Simulation summary

Within SevenNet-0 (machine-learned potential), V₂NbCu₃ (P4/mmm, No. 123) is found to have a shear modulus (Hill average) of 38.30 GPa, a Young's modulus (Hill average) of 105.3 GPa, an elastic constant C11 of 166.6 GPa, an elastic constant C12 of 112.1 GPa, an elastic constant C13 of 134.8 GPa and an elastic constant C33 of 175.1 GPa. PbGe₂SeTe₂ (I4/mmm, No. 139) was studied in PBEsol, where its calculated smallest direct gap equals 0.314 eV. AlAsSiS (P3m1, No. 156) (biaxial ε∥ = +1%, (0001) plane) was studied in HSE06+BSE, where its median energy of the optical transitions equals 4.714 eV. Within MACE-MPA-0 (machine-learned potential), Lu₃SiN (Cmcm, No. 63) is found to have a bulk modulus of 113 GPa. Within PBE0, LaInOSe₂ (P4/nmm, No. 129) is found to have a calculated band gap of 2.52 eV. Within r²SCAN, Rb₄NiO₄ (C2/m, No. 12) is found to have a largest spin moment on one atom of 0.964 μB. Within PBEsol, Fe₇Al₂ (P3̄m1, No. 164) is found to have a volume of 11.3 Å³/atom. Bi2Se2S (R3m) was studied in r2SCAN+rVV10, where its formation energy equals -0.44 eV/atom. CoNi₃Ge₂Si₂ (Amm2, No. 38) was studied in rMS-RPBEl (remark: doubtful: it includes the strain energy of another functional's geometry), where its formation energy equals -0.33 eV/atom. FePb₂C₆N₆ (P3̄, No. 147) was studied in rVV10, where its calculated smallest direct gap equals 3.176 eV. C₁₆H₁₁BrO (P1, No. 1) was studied in r2SCAN+rVV10, where its hole mass (harmonic mean over directions) equals 2.493 m_e. Within r2SCAN+rVV10, PbGe₂Si₅ (Pmm2, No. 25) (remark: doubtful: the k-mesh, or the interpolation on it, may be too coarse) is found to have a refractive index at 589 nm of 4.685. PbZn5S4Se2 (P3m1) was studied in r²SCAN, where its density equals 5.046 g/cm³, its mean distance to the nearest neighbour equals 2.408 Å, its lattice constant a equals 3.895 Å, its lattice constant c equals 20.54 Å and its mean distance from the Zn site to its 4 nearest neighbours equals 2.375 Å. Within vdW-DF-C09, Ti₂TaIr (P4/mmm, No. 123) (remark: doubtful: it includes the strain energy of another functional's geometry) is found to have an energy relative to the Ama2 structure of 60.49 meV/atom. Within LDA+U, TlUF₆ (R3̄, No. 148) is found to have a hole mass (harmonic mean over directions) of 1.006 m_e and a largest spin moment on one atom of 0.842 μB. PbHgSeTe (Pmm2) was studied in WC, where its calculated band gap equals 0.00 eV.